[DFT (r2SCAN)] Pr3Si2O8Cl (C2/c, monoclinic): specific heat capacity at constant volume cV (T = 298 K) = 0.397 J/g·K
[HSE06+SOC] c-boron phosphide, p-type conduction: 600 K Seebeck coefficient when doped to 1e+18 carriers per cubic centimeter = 606 μV K⁻¹, 600 K Seebeck coefficient when doped to 1e+19 carriers per cubic centimeter = 409 μV K⁻¹, 600 K Seebeck coefficient when doped to 1e+20 carriers per cubic centimeter = 219 μV K⁻¹, 600 K Seebeck coefficient when doped to 1e+21 carriers per cubic centimeter = 71 μV K⁻¹
[HSE06+SOC] scandium carbodiimide (R-3c, rhombohedral), CB electrons: 600 K Seebeck coefficient when doped to 1e+18 carriers per cubic centimeter = -808 μV K⁻¹, 600 K Seebeck coefficient when doped to 1e+19 carriers per cubic centimeter = -610 μV K⁻¹, 600 K Seebeck coefficient when doped to 1e+20 carriers per cubic centimeter = -412 μV K⁻¹, 600 K Seebeck coefficient when doped to 1e+21 carriers per cubic centimeter = -214 μV K⁻¹
[r2SCAN+rVV10] Mn2Ga2S5 (P-3m1, trigonal): average on-site force constant of Mn = 77 N/m, average on-site force constant of Ga = 179 N/m, average on-site force constant of S = 132 N/m